ωB97X-D3(BJ) gives the reactant complex for gas-phase abstraction from RhH(PF3)4 by atomic chlorine to give Rh(PF3)4 and HCl (multiplicity = 2) an entropy at 298 K and 1 bar relative to the separated reactants of -118.6 J/(mol K), a Rh-Cl distance (additional bond between the two reactants) of 2.70 Å, a Rh-Cl Mayer bond order (additional bond between the two reactants) of 0.53, a total Hirshfeld charge on the first reactant's atoms of 0.34 e and a net spin population on the first reactant's atoms of 0.70.
HSE predicts that a carbon-on-silicon antisite adjacent to substitutional vanadium on the silicon site in 4H-silicon carbide (4H polytype, charge -1, spin 1, on the quasi-cubic site of Si and the quasi-cubic site of Si, about C1 symmetry, nucleus: Si with 4 C at 1.85 to 1.90 Å, 3.03 Å from the atom with the most spin) (remark: the isotropic part lacks core polarization) has a principal ²⁹Si hyperfine value (smallest in size) of -15.6 MHz, a principal ²⁹Si hyperfine value (middle in size) of -16.1 MHz and a principal ²⁹Si hyperfine value (largest in size) of -18.3 MHz.
RPBE//rev-vdW-DF2 predicts that the Langmuir–Hinshelwood step cyclo[CCHCHCHCHCH](a) + O(a) → cyclo[CCCHCHCHCH](a) + OH(a) over Ir(100) (remark: not checked against measurements) has a reaction energy (each species adsorbed separately) of -0.50 eV.
r²SCAN with a full core hole gives an O atom (neighbours Ga at 1.86 Å (which has 5 O), Ga at 1.87 Å (4 O), Ga at 1.90 Å (5 O); 3.82 Å from the defect) at an O vacancy (charge 0; the missing O was bonded to 3 Ga; nearest metals Ga at 1.5 Å, Ga at 1.8 Å, Ga at 2.1 Å, Ga at 3.2 Å and Ga at 3.5 Å) in amorphous In-Ga-O with In:Ga = 1:5 (1 eV smearing, energy calibration from the experimental ZnO peak position) (remark: such values missed their lab check; a learned potential made the glass) an onset of the O K-edge absorption (where the cross-section reaches 0.25 Mb) of 532.96 eV, a centroid of the O K-edge absorption (over 528 to 548 eV) of 538.84 eV, a peak energy of the O K-edge absorption (1st of 5 peaks) of 534.7 eV, a peak energy of the O K-edge absorption (2nd of 5 peaks) of 536.2 eV, a peak energy of the O K-edge absorption (3rd of 5 peaks) of 537.7 eV and a peak energy of the O K-edge absorption (4th of 5 peaks) of 540.0 eV.
RPBE//rev-vdW-DF2 predicts that H elimination from adsorbed SiH2Cl2 to adsorbed SiHCl2 on Si-terminated PtSi(011) (lattice axes b < a < c) carrying 6.3 Cl/nm² (lateral cell area: 1.58 nm²) (remark: not checked against measurements; the surface itself rearranges) has a reaction energy (each species adsorbed separately) of 1.16 eV.
HSE predicts that O vacancy close to the Ge(001)/HfO2 interface (3.4 Å into the amorphous HfO2 from interface 1, the upper (001) face of Ge against HfO2, at a site bonded to 3 Hf, Fermi level at the VBM of Ge, against O2 molecules) (remark: one site in one model; a lower structure may be missing; not checked against measurements) has a formation energy (charge +2) of 1.75 eV.
PBEsol on r²SCAN+rVV10 geometries predicts that a free-standing (001) film of 6 cation layers cut from tetragonal (P42/nmc) Hf0.5Zr0.5O2 (indexed on a 3.6 × 3.6 × 5.2 Å cell, Hf and Zr in alternate planes, with 1 × (O replaced by 2 F) on each face per 26 Å² cell) (remark: not checked against measurements; the film left that phase as it relaxed, and what it became depends on the search; the bare film is only metastable) has an energy change from the bare film (per O replaced by 2 F, taking up HF and giving off H2O, negative if favorable) of -2.714 eV.
r²SCAN on HSE06 geometries gives an Ir_i center in α-alumina (No. 167) (charge -2, spin 1/2, about C1 symmetry, nucleus: Al with 4 O at 1.76 to 1.90 Å and 1 Ir at 2.25 Å, 2.25 Å from the atom with the most spin) (remark: a lower, rearranged state exists; the isotropic part lacks core polarization) an isotropic ²⁷Al hyperfine coupling a of -2.49 MHz and an axial ²⁷Al hyperfine coupling b (A∥ = a + 2b) of 1.39 MHz.
r²SCAN gives the N_O–V_Y pair in cubic yttrium oxide (No. 206) (defect charge +2, Y site with CN = 6, host d(Y–O) = 2.25–2.33 Å) a Bader charge of Y (one atom 4.1 Å from the defect's centre) of 2.21 e and a Bader charge of O (one atom 5.3 Å from the defect's centre) of -1.44 e.
r²SCAN gives Se on As's site next to a vacancy of Ga in zinc-blende GaAs (F-43m) (charge -2) a Bader charge of As (mean over 3 atoms 2.8 Å from the defect's centre) of -0.52 e, a Bader charge of Ga (mean over 3 atoms 3.1 Å from the defect's centre) of 0.72 e, a Bader charge of Ga (mean over 6 atoms 4.1 Å from the defect's centre) of 0.63 e and a Bader charge of Ga (mean over 3 atoms 4.9 Å from the defect's centre) of 0.64 e.
ωB97M-V/C-PCM//B3LYP-D4 gives the aqueous cleavage of the Si-Si bond of SiF2-Si on an edge of a ten-atom cage cut from silicon and capped with H, as on a (100) face (a cluster model of silicon) by F⁻ with NH4⁺ (3 further explicit waters, etchant at 1 mol/L, its parts already together, associative path) (remark: this method missed its lab check) a Gibbs energy of the reactant complex relative to the separated reactants (25 °C) of 19.0 kJ/mol, a Gibbs energy of the first transition state relative to the separated reactants (Si-F forms, 25 °C) of 26.8 kJ/mol, a Gibbs energy of the first intermediate relative to the separated reactants (adduct, 25 °C) of -6.9 kJ/mol, a Gibbs energy of the second intermediate relative to the separated reactants (with the bond broken and a new group on the center, 25 °C) of 37.5 kJ/mol, a Gibbs energy of the third intermediate relative to the separated reactants (with the bond broken and a new group on the center, 25 °C) of 28.6 kJ/mol and a Gibbs energy of the fourth transition state relative to the separated reactants (H transfer, 25 °C) of 33.7 kJ/mol.
HSE predicts that a vacant oxygen site near the boundary between amorphous SiO2 and the (010) face of β-phase Ga2O3 (0.8 Å into the β-Ga2O3 from interface 1, at a site bonded to 2 Ga + 1 Si) (remark: one site in one model; includes a wider rearrangement of the stack; this method missed its lab check; includes rebonding) has a mass-weighted displacement ΔQ between the charge states (+2/0) of 18.4 amu^½ Å.
r²SCAN ΔSCF predicts that an In atom (neighbours O at 2.11, 2.14, 2.15, 2.23, 2.30 and 2.40 Å; nearest metal In at 3.21 Å) in amorphous In-Zn oxide (In:Zn = 5:1) (defect-free, quenched sample 5) (remark: not checked against measurements; a learned potential made the glass) has a core-level In 3d binding-energy shift (relative to its element's mean in the defect-free film) of -0.04 eV.
HSE06 ΔSCF on r²SCAN geometries predicts that the Ca_Ga–F_N pair in gallium nitride (charge -1, atom: Ca with 1 F at 2.14 Å and 3 N at 2.21 to 2.26 Å, part of the defect) (remark: such values missed their lab check, which had only other elements) has a core-level Ca 2p binding-energy shift (relative to Ca on Ga's site at charge -1) of 0.37 eV.
ωB97M-V/SMD//B3LYP-D4 predicts that the transition state in the aqueous cleavage of the Ge-Si bond of GeH2(SiH3)-SiH3 (a cluster model of SiGe) by HF (no further explicit waters, etchant at 1 mol/L, direct path with no adduct; at this point: Ge-F forms, Ge-Si breaks and H transfer) has a Ge-Si Wiberg bond order (bond to the leaving group) of 0.35, an intrinsic atomic orbital charge on the central Ge of 0.41 e, an intrinsic atomic orbital charge on the leaving Si of 0.65 e and a Ge-F Wiberg bond order (forming bond) of 0.07.
r²SCAN+rVV10 gives a near-interface V_S–F defect in an a-HfO2/ML WS2 stack (distance to interface 1 = 1.5 Å, in 1L-WS2) (remark: one site in one model; not checked against measurements) a passivation reaction energy (negative if exothermic) exchanging atoms with F2 molecules (Fermi level at mid-gap of monolayer WS2) of -3.62 eV and a passivation reaction energy (negative if exothermic) from HF, releasing 1/2 H2 (Fermi level at mid-gap of monolayer WS2) of -0.80 eV.
r²SCAN ΔSCF gives the Lu_Hf–Y_Hf pair in m-hafnium oxide (charge 0, atom: O with 1 O at 1.50 Å, 1 Hf at 2.20 Å, 1 Lu at 2.20 Å and 1 Y at 3.02 Å, 2.2 Å from the defect) (remark: such values missed their lab check; less sure, as charge may have moved towards the hole) a core-level O 1s binding-energy shift (relative to the same site in the perfect crystal) of 2.45 eV, a core-level O 1s binding-energy shift (relative to the mean over O's sites in the perfect crystal) of 2.21 eV and a final-state (screening) part of the O 1s shift (relative to the same site in the perfect crystal) of 0.01 eV.
HSE06 (relaxed in HSE06) gives interstitial hydrogen in amorphous indium yttrium oxide (In:Y = 5:1) (per-site values, averaged) (remark: a learned potential made the glass; not checked against measurements; some of its traps are shallow in r2SCAN, and may ionise in a larger cell) an energy as a hydroxyl beside two trapped electrons less that as a hydride (charge -1) of -0.45 eV.
r²SCAN+rVV10 gives the ligand transfer F* + Zn(CH3)2 → CH3* + ZnF(CH3), which hands CH3 to a top Ga atom (originally bonded to 3 F and 2 O) on fluorinated β-Ga2O3(010), θ(F) = 11.6 nm⁻² (A = 1.37 nm² per surface cell) (remark: this method missed its lab check on barriers; no saddle was found; the surface is metastable, as it has a lower form) an activation barrier (from the start of the path) of 0.00 eV.
HSE predicts that Sb on La's site in cubic La2O3 (Ia-3) (on the 8a site with 6 O neighbours at a mean 2.45 Å) has a highest stable charge of 2 e and a lowest stable charge of -2 e.
LAK ΔSCF on r²SCAN geometries gives a Zn atom (with a share of the trapped electrons; neighbours O at 1.96, 1.97 and 2.18 Å; nearest metal Zn at 2.51 Å; 1.55 Å from the defect) at an O vacancy with one H 2.1 Å away (charge -1; as H on metal; the missing O was bonded to 1 In and 3 Zn; the metals nearest to the vacant site are Zn at 1.6 Å, Zn at 1.9 Å, In at 2.0 Å, Zn at 2.7 Å and Zn at 3.3 Å) in amorphous In-Ga-Zn oxide (In:Ga:Zn = 3:1:1) (remark: not checked against measurements; a learned potential made the glass; it may ionize in a larger cell; metals trap two of the electrons, and in HSE06 such forms are almost never as stable as charge +1; without the cell's charged background, about 0.2 eV higher per unit of positive charge) a core-level Zn 2p binding-energy shift (relative to its element's mean in the defect-free film) of -0.03 eV.
DD-RSH-CAM predicts that a Pb_Ga center in tetragonal ordered Ga0.5Al0.5Sb (No. 115) (atomically ordered alloy) (remark: not converged with the cell's size; spin-orbit coupling matters here, and is left out; a charge may not be stable; this method missed its lab check) has a transition level above valence band (+1/0) of 0.92 eV, a transition level below conduction band (+1/0) of 0.24 eV, a transition level above valence band (0/-1) of 1.11 eV and a transition level below conduction band (0/-1) of 0.05 eV.
DD-r²SCAN gives a P_S center in zinc-blende ZnS (No. 216) (net magnetization 0 μB (q = +1), 1 μB (q = 0)) (remark: a lower electronic state was found; one vibration describes it poorly; from an extrapolated curve; such barriers missed their lab check, and real ones can be far lower) a classical capture barrier from the configuration-coordinate curves (electron capture at charge +1) of 0.06 eV.
rev-vdW-DF2 gives Mo(PF3)(ads) on Mo5Si3(110) with Si termination (remark: a ligand is bound by another atom than usual) a net Bader charge on the adsorbate of -0.20 e, a work function change on adsorption (one adsorbate per 1.01 nm²) of -0.11 eV and a highest harmonic wavenumber of the adsorbate of 795 cm-1.
RPBE//r²SCAN+rVV10 predicts that the reaction Sn* + NMe3(g) → Sn(NMe3)* at a top Sn atom (originally bonded to 5 O and 1 F) on fluorinated rutile SnO2(110) slab with 9.3 surface F per nm² (A = 1.29 nm² per surface cell) (remark: not checked against measurements; a state may be metastable; sensitive to the slab's thickness) has a reaction energy of the ligand's uptake of 1.14 eV.
harmonic transition-state theory on rev-vdW-DF2 predicts that the elementary step Ru(acac)3* → Ru(CH3C(O)CHC(CH2)O)(acac)2* + H* on Ru(0001) with 5.0 CH3 nm⁻² preadsorbed (1.59 nm² cell, acac: acetylacetonate) (remark: this method missed its lab check on clean surfaces' barriers; may be too fast, as any rise to the separated fragments isn't counted) has a log10 of the forward rate constant in s⁻¹ (200 °C) of 12.2, a log10 of the forward rate constant in s⁻¹ (300 °C) of 12.3 and a log10 of the forward rate constant in s⁻¹ (400 °C) of 12.5.
rev-vdW-DF2 gives the reaction Al(CH3CH(CH2)CH3)2(CH3)* → Al(CH3CH(CH2)CH3)(CH3)* + CH3CH(CH2)CH3* on Al-terminated D023-ZrAl3(110) (remark: this method missed its lab check; no saddle, as the path falls straight to the products) an energy of the proposed path's top above the adsorbed reactant of 0.12 eV and an energy of the proposed path's top relative to the gas-phase reactant of -1.33 eV.
harmonic transition-state theory on optB88-vdW//rev-vdW-DF2 gives the dissociation step *Rh(CH2CHCH2)(CH2CHCH) → *Rh(CH2CHCH2) + *CH2CHCH on the (100) facet of Rh (remark: the same calculation in rev-vdW-DF2 missed its lab check on barriers) a log10 of the forward rate constant in s⁻¹ (200 °C) of 10.4, a log10 of the forward rate constant in s⁻¹ (300 °C) of 10.8, a log10 of the forward rate constant in s⁻¹ (400 °C) of 11.1 and a log10 of the backward rate constant in s⁻¹ (300 °C, per site at unit coverages) of 11.2.
HSE gives a Ni_Mg center in magnesium oxide (net magnetization 2 μB (q = 0), 1 μB (q = -1)) (remark: such barriers missed their lab check, and real ones can be far lower) a classical capture barrier from the configuration-coordinate curves (electron capture at charge 0) of 0.02 eV and a Marcus capture barrier (electron capture at charge 0) of 0.02 eV.
GGA-PBEsol predicts that an adsorbed W 5-mer on clean rutile-type TiO2(110) (most stable configuration found, no reaction with the surface) (remark: the same calculation in r2SCAN+rVV10 missed its lab check; rests on an intact structure that is metastable against reacting with the surface; depends on the slab's thickness) has a binding energy per atom against isolated adatoms (positive if bound) of 2.16 eV, an energy to detach one atom as an isolated adatom of 3.63 eV and an energy to split into adsorbed clusters of 3 and 2 atoms of 4.83 eV.
r²SCAN + T-matrix and Boltzmann transport predicts that a Cr_Zn center in zinc oxide (1 × 10^20 defects per cm^3, each with charge +2 and 2 unpaired electrons, no scattering by free carriers, mean over crystal directions) (remark: this method missed its lab check on dopants that give free carriers; the defect's scattering is probably a little low; leaves out scattering by the defect's spin or reorientation) has a lattice thermal conductivity at 200 K of 56.1 W/(m K), a lattice thermal conductivity at 400 K of 26.8 W/(m K) and a lattice thermal conductivity at 600 K of 17.1 W/(m K).
r²SCAN+rVV10 predicts that lone lead atom on a free-standing one-layer 1T-PtS2 membrane with one missing S atom in the top face (where the adatom comes to rest after approaching the upper face) has a Bader charge of Pb of 0.84 e, a Hirshfeld moment of Pb of 0.15 μB, a net spin moment of 2 μB and a shortest Pb-Pt distance of 2.85 Å.